We ran PBEsol on the band of the Al-N stretch of NH2 bonded to Al (mixed with the motion of the slab's own bonds; the lower in wavenumber of 2 such; 2 modes per cell) at the reacting site before the step N-H* + Hf(NMe2)4 → N-Hf(NMe2)3* + HNMe2 on AlN(10-10) fully covered with Al–NH2 and N–H groups (one adsorbate per top-layer Al or N) (computational cell 0.9 nm² in area) (remark: not checked against measurements; rough, from few k-points) and found that its infrared intensity (per cell, summed over both in-plane directions) is 1.1 km/mol.
When the band of the rock of CH3 bonded to Si (the 3rd highest in wavenumber of 3 such; 2 modes per cell) at the reacting site after the step N-H* + SiMe3(NMe2) → N-SiMe3* + HNMe2 on 2×1-reconstructed (100) face of silicon with each row consisting of identically oriented NH2–Si–Si–H dimers (computational cell 1.2 nm² in area) is calculated with rev-vdW-DF2 (remark: not checked against measurements; the product may have lower forms), the infrared intensity (per cell, field normal to the surface) is 0.1 km/mol.
We ran PBEsol on the band of the O-C stretch of CH3 bonded to O (the 2nd highest in wavenumber of 3 such; one mode per cell) at the reacting site after the step O-H* + Hf(OMe)4 → O-Hf(OMe)3* + MeOH on (101) surface of α-cristobalite SiO2 with 4.9 Q³ silanols/nm² (computational cell 1.6 nm² in area) (remark: not checked against measurements; the product may have lower forms) and found that its infrared intensity (per cell, field normal to the surface) is 11 km/mol.
When the band of the rock of NH2 bonded to Si (the 2nd highest in wavenumber of 3 such; one mode per cell) at the reacting site after the step N-H* + Hf(NEtMe)4 → N-Hf(NEtMe)3* + HNEtMe on β-Si3N4(0001) with 6.0 NH2 and 6.0 NH per nm² (1.5 nm² cell) is calculated with rev-vdW-DF2 (remark: not checked against measurements; the product may have lower forms; less sure, as it couples to atoms that were held), the infrared intensity (per cell, field normal to the surface) is 1.3 km/mol.
When the band of the antisymmetric Hf-O stretch of O bonded to three Hf (mixed with the antisymmetric Hf-O stretch of O bonded to two Hf; skeletal bend at Hf bonded to seven O; one mode per cell) at the reacting site before the step (O)2HfCl2* + H2O → (O)2HfCl(OH)* + HCl (earlier: HfCl4 binds at O-H and loses Cl as HCl, then the grafted group loses Cl as HCl to another O-H) on hydroxylated monoclinic HfO2(-111), with 2.3 terminal OH and 2.3 bridging OH per nm² (1.3 nm² cell) is calculated with PBEsol (remark: not checked against measurements; less sure, as it couples to atoms that were held; rough, from few k-points), the infrared intensity (per cell, summed over both in-plane directions) is 570 km/mol.
We ran rev-vdW-DF2 on the band of the bend of CH bonded to two C (mixed with the bend of CH bonded to two C and Hf; the 7th highest in wavenumber of 7 such; 2 modes per cell) at the reacting site after the step O-H* + Hf(MeCp)2Me(OMe) → O-Hf(MeCp)2(OMe)* + CH4 on hydroxylated α-Al2O3(0001), with 15.3 bridging OH per nm² (1.4 nm² cell) (remark: not checked against measurements; the product may have lower forms) and found that its infrared intensity (per cell, field normal to the surface) is 48 km/mol.
We ran r²SCAN+rVV10 on the band of the rock of CH3 bonded to Si (mixed with the wag of SiH2 bonded to C and Ge; 2 modes per cell) at the reacting site after the step SiH3CH3(g) → SiH2CH3* + H* (at two bonded surface atoms (bare Ge and bare Ge)) on otherwise hydrogen-terminated Ge(110) surface (computational cell 1.4 nm² in area) (remark: not checked against measurements; this method's intensities are noisy on Si and Ge, and weak ones by twofold or more; the product may have lower forms) and found that its infrared intensity (per cell, field normal to the surface) is 94 km/mol.
When the band of the bend of NH bonded to three Ga (12 modes per cell) on GaN(10-10), with one F on each top Ga and one H on each top N (computational cell 1.0 nm² in area) is calculated with PBEsol (remark: not checked against measurements; rough, from few k-points), the infrared intensity (per cell, summed over both in-plane directions) is 1600 km/mol.
We ran rev-vdW-DF2 on the band of the bend of SiH bonded to two Cl and Si (the lower in wavenumber of 2 such; one mode per cell) at the reacting site after the step SiH2Cl2(g) → SiHCl2* + H* (at the two atoms of one dimer (bare Si and bare Si)) on clean Si0.5Ge0.5(001)-2×1 (computational cell 2.5 nm² in area) (remark: not checked against measurements; the product may have lower forms) and found that its infrared intensity (per cell, field normal to the surface) is 70 km/mol.
We ran r²SCAN+rVV10 on the band of the wag of PH2 bonded to P (one mode per cell) at the reacting site after the step PH3(g) + H* → PH2* + H2(g) (at a surface P atom; with one H on each dimer) on H-covered In0.5Ga0.5P(001)-2×2 (computational cell 1.3 nm² in area) (remark: not checked against measurements; the product may have lower forms) and found that its infrared intensity (per cell, field normal to the surface) is 1.1 km/mol.